When C₁₂H₁₆CdN₂S₈ (C2/m) is calculated with r²SCAN+D3(BJ)-ATM, the formation energy is -0.06 eV/atom. We ran HISS on Ba2Au4InSi3 (P-4m2) (remark: without LO-TO splitting) and found that its highest phonon wavenumber at q = 0 (without LO–TO splitting) is 274 cm-1. When ordered GeSe₀.₅Te₀.₅ (P4/mmm) is calculated with LDA (VWN), the computed energy band gap is 0.00 eV. We ran PBEsol+D3(BJ) on SrAgTeCl (P4/nmm) and found that its lowest q = 0 optical phonon frequency ν_opt (minus sign if imaginary) is 41.14 cm-1. When SrLaZn2Si2 (C2/m) is calculated with DFT (r2SCAN), the average DOS within approximately ±0.4 eV of the Fermi level is 0.424 states/eV per atom and the ΔE relative to the P3̄m1 configuration is 16.45 meV atom⁻¹. When Mg₂CdS₂Te (Cmc2₁) ((001) biaxial strain, ε = +3%) is calculated with hybrid DFT (HSE06), the computed energy band gap is 2.81 eV. When Mg₂Al₂MnS₆ (C2/m) is calculated with MACE-MPA-0 (machine-learned potential) (remark: without LO-TO splitting), the highest phonon wavenumber at q = 0 (without LO–TO splitting) is 367 cm-1. When Pt₂CuZn (Cmmm) is calculated with PET-OMAD-S (machine-learned potential), the lowest q = 0 optical phonon frequency ν_opt (minus sign if imaginary) is 30.22 cm-1.